Calculations on Ni on Ti's site in tetragonal SrTiO3 (I4/mcm) (charge -1, spin 1/2, about C1 symmetry, nucleus: Ni with 6 O at 1.90 to 2.06 Å, part of the defect and with the most spin) with PBEsol on HSE06 geometries (remark: not checked against measurements; some of the distortion may be the host's own) yield a quadrupole coupling eQVzz/h of ⁶¹Ni of -38.0 MHz.
With DD-PBE0 on HSE06 geometries, we obtain for a nickel-for-silicon substitution (NiSi) in 3C-SiC (F-43m) (3C polytype, charge -1, spin 3/2, about Td symmetry, nucleus: Ni with 4 C at 1.98 Å, part of the defect and with the most spin) (remark: not checked against measurements) a quadrupole coupling eQVzz/h of ⁶¹Ni of 0.00 MHz.